Calculated properties

According to PBE+D3(BJ), SrSi₂ (P6/mmm) has a min. optical phonon freq. at Γ (imag. as negative) of -44.65 cm^-1. According to GFN1-xTB (tight binding), B2NP (P-6m2) (at 2 GPa) has a min. optical phonon freq. at Γ (imag. as negative) of -482.4 cm^-1. According to PBE, TiN (-1% uniaxial strain along [001]) has a min. optical phonon freq. at Γ (imag. as negative) of 502.2 cm^-1. At the PBEsol level, HfZrO4 (P-4m2) (+1.5% biaxial strain in the (001) plane) shows a min. optical phonon freq. at Γ (imag. as negative) of 53.45 cm^-1 and a direction-averaged optical dielectric constant of 5.385. According to PET-OMAD-S (machine-learned potential), NbPt2Si3 (Pmc21) has a min. optical phonon freq. at Γ (imag. as negative) of 44.74 cm^-1. At the PBEsol level, K₂NaAlF₆ (Fm3̄m) (-1% biaxial strain in the (111) plane) shows a min. optical phonon freq. at Γ (imag. as negative) of 36.43 cm^-1, a direction-averaged optical dielectric constant of 2.032, a static refractive index n(0) averaged over directions of 1.425 and a birefringence (n_e − n_o) of 0.000. Measurements on unstrained K2NaAlF6 (elpasolite, Fm-3m) find a refractive index of 1.376 (at 589 nm). At the PBE level, ordered InP₀.₅As₀.₅ (P3m1) shows a min. optical phonon freq. at Γ (imag. as negative) of 43.65 cm^-1. According to MACE-MPA-0 (machine-learned potential), PbSrZr2O6 (Amm2) has a min. optical phonon freq. at Γ (imag. as negative) of -48.78 cm^-1.